Formula  Space group  Theory  Result
Mg2Ag6Zn3  C2/m, no. 12  r2SCAN  mean Bader atomic volume of magnesium 6.2 Å³; mean Bader atomic volume of silver 21.3 Å³; mean Bader atomic volume of zinc 15.3 Å³
Sc3Fe2Co7  R-3m  r2SCAN  mean Bader atomic volume of scandium 10.8 Å³; mean Bader atomic volume of iron 13.2 Å³; mean Bader atomic volume of cobalt 14.7 Å³
Cr2CoNi9  P4/mmm  r2SCAN  mean Bader atomic volume of chromium 9.8 Å³; mean Bader atomic volume of cobalt 10.3 Å³; mean Bader atomic volume of nickel 11.3 Å³
Zn3ScAlO6  R3m, no. 160  r2SCAN  mean Bader atomic volume of zinc 10.2 Å³; mean Bader atomic volume of scandium 8.4 Å³; mean Bader atomic volume of aluminum 3.5 Å³; mean Bader atomic volume of oxygen 13.4 Å³
SrMgAu4Sn2  R-3m, no. 166  r2SCAN  mean Bader atomic volume of strontium 19.4 Å³; mean Bader atomic volume of magnesium 5.6 Å³; mean Bader atomic volume of gold 27.2 Å³; mean Bader atomic volume of tin 22.8 Å³
Zr6GaP2  P-62m  r2SCAN  mean Bader atomic volume of zirconium 17.3 Å³; mean Bader atomic volume of gallium 21.8 Å³; mean Bader atomic volume of phosphorus 24.2 Å³
BaBiCuSe3  P21/m, no. 11  r2SCAN+rVV10  mean Bader atomic volume of barium 27.1 Å³; mean Bader atomic volume of bismuth 22.9 Å³; mean Bader atomic volume of copper 14.1 Å³; mean Bader atomic volume of selenium 33.4 Å³
MgGa4Al  P6/mmm  r2SCAN  mean Bader atomic volume of magnesium 6.5 Å³; mean Bader atomic volume of gallium 20.6 Å³; mean Bader atomic volume of aluminum 16.7 Å³
YAu4Sb  F-43m, no. 216  r2SCAN  mean Bader atomic volume of yttrium 15.7 Å³; mean Bader atomic volume of gold 20.6 Å³; mean Bader atomic volume of antimony 26.6 Å³
HgZrF6  Fm-3m, no. 225  r2SCAN  mean Bader atomic volume of mercury 18.5 Å³; mean Bader atomic volume of zirconium 9.9 Å³; mean Bader atomic volume of fluorine 17.0 Å³
Cs3Ta2S11  P21/c  r2SCAN+rVV10  mean Bader atomic volume of cesium 37.9 Å³; mean Bader atomic volume of tantalum 12.2 Å³; mean Bader atomic volume of sulfur 29.2 Å³
YCoGe  Pnma  r2SCAN  mean Bader atomic volume of yttrium 15.2 Å³; mean Bader atomic volume of cobalt 16.3 Å³; mean Bader atomic volume of germanium 22.1 Å³
IBr4  P1, no. 1  r2SCAN+rVV10  mean Bader atomic volume of iodine 34.7 Å³; mean Bader atomic volume of bromine 34.6 Å³
Y6P2TeS3  C2/m, no. 12  r2SCAN  mean Bader atomic volume of yttrium 15.6 Å³; mean Bader atomic volume of phosphorus 30.7 Å³; mean Bader atomic volume of tellurium 36.5 Å³; mean Bader atomic volume of sulfur 28.6 Å³
Ca2SnBr6  R-3m, no. 166  r2SCAN+rVV10  mean Bader atomic volume of calcium 13.8 Å³; mean Bader atomic volume of tin 23.2 Å³; mean Bader atomic volume of bromine 40.2 Å³
Sc3AlO  Cmcm, no. 63  r2SCAN  mean Bader atomic volume of scandium 13.5 Å³; mean Bader atomic volume of aluminum 32.6 Å³; mean Bader atomic volume of oxygen 12.6 Å³